formula	system	method	remark	result
amorphous SiO2 with 4.1 OH per nm²	etch step (*O)Si(OH)3 + H2O(g) → *OH + Si(OH)4(g) (H2O breaking the last Si-O back bond, with a neighbouring group of the surface as the proton's relay; once the site has reacted with 2 H2O), at the Si that starts bonded to O at 1.62, O at 1.63, O at 1.63 and O at 1.63 Å, whose 1.63 Å bond breaks, 1.45 nm² cell	HSE06-D3(BJ)//r2SCAN+rVV10	not checked against measurements; one patch of a glass that a learned potential made; one site of one small amorphous model; the surface is metastable, as it has a lower form	adsorption energy before reaction (negative if bound) -0.71 eV; reaction energy (from the separated reactants to the separated products) 0.80 eV; reaction energy (from the separated reactants to the adsorbed products, before desorption) -0.14 eV; desorption energy of the gaseous product 0.94 eV
an O vacancy with 2 N in place of 2 O beside it near the interface of amorphous HfO2 on amorphous InGaZn4O7	0.6 Å into the amorphous InGaZn4O7 from interface 1	HISS	one site in one model; a metastable level in HSE06; a nearby site is lower; a lower state of another sort isn't counted; the defect moves or rebonds away from this site; includes a wider rearrangement of the stack; an unsure charge correction; the same calculation in HSE06 missed its lab check	transition level above valence band of amorphous InGaZn4O7 (+3/+2) 1.25 eV